Computed values

MS0 run on monoclinic MnRhSe4 in P2/m (remark: doubtful: it includes the strain energy of another functional's geometry) finished: formation enthalpy = -0.49 eV atom⁻¹
OFR2 run on tetragonal SnCo2Fe4Si in P-4m2 (remark: doubtful: it includes the strain energy of another functional's geometry) finished: formation enthalpy = -0.15 eV atom⁻¹
r2SCAN+rVV10 run on rhombohedral Zn4HgS2Te3 in R3m finished: formation enthalpy = -0.54 eV atom⁻¹
DFT (LDA) run on tetragonal Al2CoTa in P4/mmm (remark: doubtful: it includes the strain energy of another functional's geometry) finished: formation enthalpy = -0.46 eV atom⁻¹
DFT-PBEsol run on tetragonal ScErP2O8 in I-4m2 finished: formation enthalpy = -2.99 eV atom⁻¹
rVV10 run on rhombohedral SnGaBiTe in R3m finished: formation enthalpy = -0.09 eV atom⁻¹
MACE-MPA-0 (machine-learned potential) run on rhombohedral zinc metasilicate (ZnSiO3) in R3c finished: formation enthalpy = -2.15 eV atom⁻¹; vs expt.: ZnSiO3 (phase not stated): formation enthalpy -2.6621 eV/atom (298 K)
optB86b-vdW run on TaPdZn2 in P4/mmm (remark: doubtful: it includes the strain energy of another functional's geometry) finished: formation enthalpy = -0.22 eV atom⁻¹
DFT-PBEsol run on triclinic SrSbVO5 in P-1 finished: formation enthalpy = -2.36 eV atom⁻¹
PET-OMat-S (machine-learned potential) run on MgIn2Ru3Co6C3 in C2/m finished: formation enthalpy = -0.01 eV atom⁻¹
BLYP run on monoclinic TiHfS4 in P2_1 (remark: doubtful: it includes the strain energy of another functional's geometry) finished: formation enthalpy = -1.37 eV atom⁻¹
DFT-HSE06 run on tetragonal GaZnPdRh in P4mm (remark: doubtful: it includes the strain energy of another functional's geometry) finished: formation enthalpy = -0.80 eV atom⁻¹
DFT-r2SCAN run on TaRuCu2 in I4/mmm finished: formation enthalpy = -0.11 eV atom⁻¹
SCAN+rVV10 run on rhombohedral La2TeH4 in R-3m (remark: doubtful: it includes the strain energy of another functional's geometry) finished: formation enthalpy = -1.03 eV atom⁻¹
DFT-PBEsol run on orthorhombic TiNi6Si2Ge2 in Amm2 finished: formation enthalpy = -0.56 eV atom⁻¹
MACE-MPA-0 (machine-learned potential) run on tetragonal Cd3BeTe4 in I-42m finished: formation enthalpy = -0.44 eV atom⁻¹